a vacancy of O at the head-to-tail 90° domain wall on (011) in polar orthorhombic (Pca21) HfO2 (a twin that exchanges b and c, by the operation (a,c,b), charge 0, defect at (0.25, 0.75, 0.25) of the non-polar parent's cell, O site 3-fold in one domain and 4-fold in the other, one defect per 74 Å² of wall, wall moving with oxygen staying in its cation tetrahedron) was studied in LDA on r2SCAN+rVV10 geometries (remark: not checked against measurements; the wall slides freely from some places), where its highest overall climb for the wall to pass the defect (easier direction) equals 0.319 eV and its highest overall climb for the wall to pass the defect (harder direction) equals 0.562 eV.
Within LDA on r2SCAN+rVV10 geometries, Gd substituting for Hf at the 180° domain wall on (110) in ferroelectric orthorhombic (Pca2_1) Hf0.5Zr0.5O2 (reversed tetragonal distortion with in-register polar layers, layered cation order alternating along c, q = -1, site (0, 0, 0) of the nonpolar parent cell, 74 Å² of wall per defect, wall motion via oxygen crossing the cation plane) (remark: not checked against measurements; depends on the cell's width; uncorrected for its images' field, which can attract the wall) is found to have a highest overall climb for the wall to pass the defect (easier direction) of 0.302 eV and a highest overall climb for the wall to pass the defect (harder direction) of 0.346 eV.